r2SCAN on r2SCAN+rVV10 geometries run on amorphous Al2O3 with 7.2 F per nm², surface Al atom (bonded to F and 4 O, and to Cl of the adsorbate; 1.8 Å below the adsorbate-free surface's top heavy atom) beside intact adsorbed SiMe3Cl, coverage 0.90 per nm² (remark: one small patch, and a learned potential made the glass; the surface is metastable, as it has a lower form) finished: ground-state partial charge on Al from Bader analysis = 2.52 e, final-state Bader charge of Al, including the core-hole charge = 2.91 e